| crystal | system | functional | remark | position of the +1/0 charge transition level relative to the valence-band maximum of 4H-SiC [eV] | position of the 0/-1 charge transition level relative to the valence-band maximum of 4H-SiC [eV] |
|---|---|---|---|---|---|
| C vacancy near the interface of nitrided SiO$_{2}$ on the polar faces of 4H-SiC | 3.2 Å into the 4H-SiC from interface 2, the C face, (000-1), of 4H-SiC against nitrided SiO2, at a site bonded to 4 Si | r2SCAN | one site in one model; includes a wider rearrangement of the stack; the carrier is trapped on other atoms nearby; involves a charge that breaks a bond of the interface's own; the same calculation in HSE06 missed its lab check | 0.90 | 2.07 |